Calculated properties

We ran HSE06 on r2SCAN geometries on an O atom (of a hydroxyl; neighbours Ga at 1.89 Å (which has 4 O), Zn at 2.17 Å (5 O), In at 2.19 Å (5 O); H at 1.012 Å; 1.01 Å from the defect) at interstitial H (charge +1; as a hydroxyl; nearest metals Ga at 2.5 Å, In at 2.6 Å, In at 2.6 Å, Zn at 2.8 Å and In at 2.9 Å) in amorphous In-Ga-Zn oxide (In:Ga:Zn = 2:1:1) (remark: such values missed their lab check; a learned potential made the glass) and found that its ¹⁷O NMR quadrupolar coupling parameter C_Q is -4.61 MHz and its EFG tensor asymmetry is 0.84.
We ran r2SCAN + T-matrix and Boltzmann transport on a C-on-O substitution in corundum (Al2O3) (defect charge +4, off-center C resembling an interstitial next to a vacancy, scattering by free carriers excluded, 1e20 defects per cm³) (remark: this method missed its lab check on dopants that give free carriers; the defect's scattering is probably a little low) and found that its mean phonon-defect scattering rate τ⁻¹ at 2 THz from the force-constant perturbation VK alone is 3.1 ns⁻¹, its mean phonon-defect scattering rate τ⁻¹ at 3 THz from the force-constant perturbation VK alone is 20 ns⁻¹, its mean phonon-defect scattering rate τ⁻¹ at 4 THz from the force-constant perturbation VK alone is 110 ns⁻¹, its mean phonon-defect scattering rate τ⁻¹ at 6 THz from the force-constant perturbation VK alone is 350 ns⁻¹, its mean phonon-defect scattering rate τ⁻¹ at 8 THz from the force-constant perturbation VK alone is 320 ns⁻¹ and its mean phonon-defect scattering rate τ⁻¹ at 12 THz from the force-constant perturbation VK alone is 300 ns⁻¹.